Calculated properties

an adlayer of atomic F on Si-terminated ZrSi2(021) (axes c < a < b) (0.92 nm² cell) was studied in rev-vdW-DF2, where its Φ at 1.1 adsorbates per nm² equals 4.92 eV and its mean atoms-in-molecules (Bader) net charge per adsorbate at 1.1 per square nanometre equals -0.86 e. Within PBEsol, interstitial Si in zinc-blende BP (F-43m) (charge +2) (remark: from a small supercell, whose images affect the defect strongly; the force constants are rough) is found to have a diagonal element of the isotropic on-site force-constant matrix of Si of 16.3 eV/Å². Within r2SCAN, an O atom (bonded to 3 In and 1 Zn; 3.53 Å from the defect) at interstitial H (charge -1; as a hydroxyl; nearest metals Zn at 2.5 Å, In at 2.5 Å, In at 2.7 Å, Zn at 2.7 Å and Zn at 2.8 Å) in non-crystalline InGaZnO4 formed by cooling at 270 kelvin per picosecond (remark: not checked against measurements; a learned potential made the glass; the structure isn't a minimum in HSE06; it may ionize in a larger cell; metals trap two of the electrons, and in HSE06 such forms are almost never as stable as charge +1; includes a lasting rearrangement of the glass; without the cell's charged background, about 0.2 eV higher per unit of positive charge; with the core hole its sign may differ) is found to have an initial-state oxygen 1s core-electron binding energy minus its mean value in the film without defects of 0.34 eV and an O 1s binding energy shift in the initial-state approximation, relative to the same atom without the defect of -0.09 eV. Within HSE06, substrate-free 1L black phosphorus (phosphorene) with one adsorbed K atom (remark: depends on the cell's size; such values missed their lab check) is found to have a (+/0) charge transition level above the VBM of 1.09 eV, a (+/0) charge transition level below the CBM of 0.50 eV, a position of the +1/0 defect transition level relative to E_vac of -4.37 eV, a (0/-) charge transition level above the VBM of 1.81 eV, a (0/-) charge transition level below the CBM of -0.22 eV and a position of the 0/-1 defect transition level relative to E_vac of -3.65 eV. Within r2SCAN ΔSCF on r2SCAN+rVV10 geometries, a C atom (bonded to 2 F and C, and to Ru of the surface; C-F 1.35 to 1.36 Å, C-C 1.44 Å, C-surface Ru 2.07 Å) of intact adsorbed hexafluorobutadiene on bare Ru(0001) (coverage 0.99 per nm²) (remark: its lab check passed, but had no case like this) is found to have a C 1s core-level binding energy relative to EF (calibrated against one experimental peak) of 287.82 eV. Within PBEsol on r2SCAN+rVV10 geometries, an isolated slab of 8 cation layers cleaved from bulk α-Al2O3 (corundum, R-3c) along the (0001) plane (reference cell for hkl: 4.8 × 4.8 × 13.0 Å, adsorbate loading per face: 1 NH3 per 20 Å²) (remark: not checked against measurements) is found to have a surface energy γ (mean of both faces, relative to the crystal and free NH3 at 0 K) of 0.9 J m-2, a formation energy from bulk corundum (α, R-3c) and free NH3 molecules at 0 K of 129.9 meV per cation and an adsorption energy per NH3 relative to the bare film (negative if favorable) of -1.220 eV. Within r2SCAN molecular dynamics, the recoil ejection of SiCl from the surface of Cl-modified Si(100) (3.4 Cl atoms/nm² added to the clean p(2×2) buckled-dimer surface) (whole SiCl group kicked along the outward surface normal, 3 Si–Si bonds to the surface, group's Si atom 1.94 Å below the topmost atom, 1.18 nm² cell, 0 K) (remark: not checked against measurements) is found to have an est. post-escape outward K.E. of SiCl (recoil energy 9.252 eV) of 0.40 eV. SbI3 adsorbate on the (101) surface of α-cristobalite SiO2 with a single silanol coverage of 4.9 per nm² (molecular adsorption, coverage 0.61 nm⁻²) was studied in ωB97M-V//r2SCAN+rVV10 (remark: the same calculation in r2SCAN+rVV10 missed its lab check), where its adsorbate binding energy Eb (more negative = stronger binding) equals -0.86 eV. A surface N atom (bonded to N and 2 Si; 3.0 Å below the adsorbate-free surface's top heavy atom) beside reacted F2 (split into 2 × F (on Si)) on amorphous Si3N4 with 4.3 NH2 and 4.3 NH per nm² (coverage 0.86 per nm²) was studied in r2SCAN+rVV10 (remark: one small patch, and a learned potential made the glass; the surface is metastable, as it has a lower form; other products may be lower), where its internuclear distance of the nitrogen-nitrogen bond equals 1.43 Å, its shortest N-Si bond distance equals 1.72 Å and its maximum N–Si bond length equals 1.74 Å. the gas-phase DI channel e⁻ + HC3N → 2e⁻ + CHCC⁺ + N (parent molecule: cyanoacetylene) was studied in PBE0-D3(BJ)//ωB97X-D3(BJ), where its reaction threshold energy from thermochemistry at 0 K equals 17.71 eV. Within HSE06 ΔSCF, an O atom (bonded to 2 Si at 1.64 Å with an angle of 133°; 2.3 Å from the defect's centre; 0.4 Å into the amorphous SiO2 from the interface) at a regular Si-Si bond (charge 0; 1.4 Å into the Si0.75Ge0.25 from the interface) in a stack of SiO2 on strained Si0.75Ge0.25(001) lattice-matched in plane to Si (remark: atoms' shifts narrowly missed their lab check; one small model of the interface; the alloy is an ordered stand-in; atoms move off their sites) is found to have an O 1s BE shift vs. the same atom without the defect of 0.65 eV. Reacted Si(nPr)Cl3 (split into C3H7Cl2Si (on Hf and O) and Cl (on Hf)) on HfO2(-111) (monoclinic, hydroxylated, 2.3 terminal OH nm⁻² + 2.3 bridging OH nm⁻²) (surface coverage 0.76 nm⁻²) was studied in r2SCAN on r2SCAN+rVV10 geometries (remark: other products may be lower), where its vacuum-level shift upon adsorption (vs. the adsorbate-free surface) equals 0.10 eV. Within r2SCAN on r2SCAN+rVV10 geometries, a C atom (in C8H27MoN4; bonded to 3 H and N; one of 8 alike) of reacted Mo(NMe2)4 (turned into C8H27MoN4 (with H3 from the slab, on O)) on O-terminated TiN(111) (1 ML of O on the sites of the next N layer, with H on one third of the O atoms) (surface coverage 1.08 nm⁻²) (remark: an idealized termination; other products may be lower; the hole is probably overscreened in this small cell) is found to have a Bader charge of C with the core hole (hole charge included) of -0.81 e and a core-hole-induced increase in the adsorbate's Bader electron count (overestimates CT) of 0.66. Within r2SCAN ΔSCF on HSE06 geometries, a Hf atom (bonded to 6 O at 1.99 to 2.25 Å; 2.4 Å from the defect's centre; 0.5 Å into the amorphous HfO2 from the interface) at an O vacancy (charge 0; 1.6 Å into the amorphous In3GaZn2O8 from the interface) in a stack of a-HfO2 on a-In3GaZn2O8 (remark: atoms' shifts narrowly missed their lab check; one small model of the interface; the frozen core made Hf's shifts 21% too large in test molecules) is found to have a hafnium 4f binding energy minus its average over the interior of the amorphous HfO2 lacking the defect of 0.06 eV. gaseous PhCN⁺ (doublet, cation of: benzonitrile) was studied in ωB97X-D3(BJ), where its highest Hirshfeld spin population on one C atom that bears no H equals 0.27, its min. Hirshfeld spin pop., single CH unit equals 0.04 and its highest spin population of a single CH unit from Hirshfeld analysis equals 0.31. Within HSE06, one N atom replacing one O atom in amorphous In-Ga-Zn oxide (In:Ga:Zn atomic ratio 1:4:1) (at the position of a host O atom formerly bound to Ga (1.85 Å), Ga (1.91 Å) and Ga (2.01 Å)) (remark: a learned potential made the glass; not checked against measurements, and a related check on crystals missed; one site in one model) is found to have a (+/-) charge transition level above the VBM of 2.08 eV. An H atom (of a hydroxyl; nearest O at 1.003 and 1.65 Å; its O has In at 2.25 Å (which has 6 O), Ga at 2.28 Å (5 O), In at 2.29 Å (4 O)) at interstitial H (charge -1; as a hydroxyl; nearest metals In at 2.6 Å, In at 2.6 Å, In at 2.7 Å, Ga at 2.8 Å and Ga at 2.9 Å) in amorphous oxide of In and Ga in the atomic ratio 3:1 was studied in LAK on r2SCAN geometries (remark: such values missed their lab check, which had only other elements; a learned potential made the glass; it may ionize in a larger cell; metals trap two of the electrons, and in HSE06 such forms are almost never as stable as charge +1), where its ²H quadrupole coupling constant C_Q equals 0.183 MHz and its EFG asymmetry parameter η equals 0.06. O vacancy near the amorphous Al2O3/amorphous InGaZnO4 interface (1.4 Å into the amorphous Al2O3 from interface 2, total charge 0, reaction: the O vacancy + H2 → 2 H on its cations) was studied in RPBE (remark: one path at one site in one model; not checked against measurements), where its energy of the initial state with respect to the neutral site plus free H2 equals 0.66 eV, its relative energy of the transition state (zero: separated neutral site and H2 gas molecule) equals 2.06 eV and its ΔEFS vs. neutral site + H2(g) equals 0.33 eV. the beryllium–gold neutral-atom pair in isolation (putative electronic ground state) was studied in scalar-relativistic r2SCAN, where its HOMO energy at 0.15 Å equals -5.14 eV, its HOMO energy at 0.2 Å equals -5.08 eV, its HOMO energy at 0.25 Å equals -5.02 eV, its HOMO energy at 0.3 Å equals -4.52 eV, its HOMO energy at 0.35 Å equals -4.25 eV and its HOMO energy at 0.4 Å equals -4.08 eV. Within B2GP-PLYP-D3(BJ)//ωB97X-D3(BJ), the gas-phase dissociative ionization e⁻ + Zr(MeCp)2Me → Zr(MeCp)2⁺ + CH3 + 2 e⁻ (remark: not checked against measurements) is found to have a reaction threshold energy from thermochemistry at 0 K of 8.00 eV. Within HSE06, the vacancy–carbon complex (Va_N–C_N) in orthorhombic disilicon dinitride oxide (Si2N2O) (No. 36) (charge +3, spin 1/2, about C1 symmetry, nucleus: O with 2 Si at 1.61 to 1.64 Å, 2.76 Å from the atom with the most spin) is found to have a ¹⁷O HFC principal value Aii (lowest in magnitude) of -14.0 MHz, an oxygen-17 hyperfine interaction tensor eigenvalue with the middle absolute value of -14.0 MHz, a largest-magnitude principal value of the ¹⁷O hyperfine tensor of -24.5 MHz and a core spin-polarisation contribution to A_iso(¹⁷O) of 2.40 MHz. gaseous Sn(SH)3 (name: tris(sulfanyl)tin) was studied in CCSD(T)//ωB97X-D3(BJ) (remark: not checked against measurements), where its vertical IP equals 8.00 eV, its AIE equals 7.18 eV, its electron affinity at the fixed neutral geometry equals 2.47 eV, its electron affinity (adiabatic) equals 3.20 eV and its anion vertical detachment energy equals 3.71 eV. Within r2SCAN+rVV10//rev-vdW-DF2, CH3C(CH)O* → CH3C(C)O* + H* on Ni(111) (remark: not checked against measurements) is found to have a ΔE of reaction with adsorbates at infinite separation of 0.14 eV. Within RPBE//rev-vdW-DF2, the reaction of adsorbed AlH3Cl with adsorbed MoO2Cl to form adsorbed MoHO2Cl and AlH2Cl on Mo(110) (remark: a bond is so stretched that an adsorbate may be little more than its pieces; the barrier may be far too high, as the path may not begin at the reactant's lowest pose; the path may not begin at the reactant's pose; only an estimate, as no saddle converged) is found to have a transition-state energy relative to the separately adsorbed reactants of 0.93 eV. Within r2SCAN+rVV10, the reaction Si-O + H2O → Si-OH + H-O of one molecule with one Si-O bond in amorphous organosilica (SiCOH) with a quarter of its siloxane linkages replaced by Si-CH2-Si (represented by Si32C16O48H32) (at one 1.63 Å bond picked as typical, with the attacked Si bonded to 2 O and 2 C, and the leaving O to 2 Si at an angle of 145° to the bond, before the molecule comes) (remark: the glass is a bond-switching model) is found to have a net charge on the attacked Si by Bader partitioning of 3.04 e and a Bader charge on the leaving O atom of -1.64 e. Within r2SCAN-D4//ωB97X-D3(BJ), I⁻ formation from gaseous RuI(CO)4 by electron-induced ion-pair dissociation, leaving Ru(CO)4⁺ (remark: not checked against measurements) is found to have a reaction threshold energy from thermochemistry at 0 K of 6.69 eV. Within r2SCAN+rVV10//rev-vdW-DF2, the reaction Ni(CH2CHCH2)* → Ni(CH2CHCH)* + H* on Al/Ni-terminated NiAl(110) precovered with 12.8 Al per nm² (0.94 nm² cell) (remark: the same calculation in rev-vdW-DF2 missed its lab check on clean surfaces' barriers; the barrier may be too high, as the path starts above the reactants' lowest state; the surface itself rearranges; the barrier may be too low, as DFT didn't follow the whole path; it binds differently on the clean surface) is found to have a transition-state energy relative to that on the clean surface, both referenced to the gas phase of -0.76 eV. a slab model of the monoclinic HfO2 (-111) surface (P21/c, free-standing, 6 cation layers) (bare, doped with 1 Ti for Hf per 44 Å² cell, dopants in the second cation layer) was studied in PBEsol on r2SCAN+rVV10 geometries (remark: not checked against measurements), where its energy of solution of rutile TiO2 with formation of monoclinic HfO2 equals 0.297 eV per Ti and its doping-induced change in the vacuum level difference (dopant-side surface minus opposite surface) equals 0.04 eV. Within HSE06-D3//r2SCAN+rVV10, H2S adsorbed on bare bixbyite In2O3(111) (coverage 0.56 per nm², intact) (remark: not checked against measurements; at best metastable, as a reacted form is lower in r2SCAN+rVV10) is found to have an adsorbate binding energy Eb (more negative = stronger binding) of -0.72 eV. A vacancy on Si's site in 4H-SiC (P63mc) (4H polytype, quasi-cubic (k) Si site, charge +2, no free-carrier scattering, 1e20 defects/cm³, 300 K, relaxation-time approximation) was studied in HSE06 (partly with r2SCAN force constants) + T-matrix and Boltzmann transport (remark: the same calculation in r2SCAN missed its lab check on dopants that give free carriers; the defect's scattering is probably a little low; the change in the bonds probably reaches beyond the atoms calculated; rough, as its electronic state depends on the k-points; a lower structure may have been missed; this charge state may not be the stable one), where its frequency at which the cumulative κL reaches 50% of its total equals 2.4 THz and its mean free path below which phonons carry 50% of the heat equals 1800 nm. Within HSE06-D3(BJ)//r2SCAN+rVV10, the reaction HfCp(OMe)3 → Hf(C5H5)(OMe)2* + OMe* (with one of the surface's OH pulled off it and onto the Hf; HfCp(OMe)3 = (cyclopentadienyl)trimethoxohafnium) on hydroxylated m-ZrO2(-111), bridging OH coverage 4.5 nm⁻² (cell footprint 1.33 nm²) (remark: r2SCAN+rVV10 missed its lab check on barriers; includes a rearrangement of the surface) is found to have a barrier height measured from the adsorbed state of 1.22 eV. the reaction cyclo[C(CH)CHCHCHCH]* → cyclo[C(C)CHCHCHCH]* + H* on Ir(211) was studied in harmonic transition-state theory on RPBE//rev-vdW-DF2, where its log10 k_fwd (s⁻¹) at 200 °C equals 10.8, its log10 k_fwd (s⁻¹) at 300 °C equals 11.2, its log10 k_fwd (s⁻¹) at 400 °C equals 11.5 and its log10 of the reverse rate constant in s⁻¹ at 300 °C, per site at unit coverages equals 5.8.